[DFT (PBEsol)] trigonal TiMo3S6Te2 (P3m1): D(E) averaged from about 0.4 eV below to about 0.4 eV above E_F = 0.236 states/eV per atom
[MS0] monoclinic LaFeSi2 (C2/m): D(E) averaged from about 0.4 eV below to about 0.4 eV above E_F = 0.742 states/eV per atom
[DFT (PBEsol)] rhombohedral Mg2ZnBe3As3H3 (R3): D(E) averaged from about 0.4 eV below to about 0.4 eV above E_F = 0.123 states/eV per atom, highest Γ-point phonon frequency of the simulation cell = 1553 cm^-1
[r2SCAN meta-GGA] orthorhombic Ta3W6NbCo2 (Immm): D(E) averaged from about 0.4 eV below to about 0.4 eV above E_F = 0.593 states/eV per atom, DOS spin polarization near E_F = 14.03 %, max. atomic spin moment m_s = 1.704 Bohr magnetons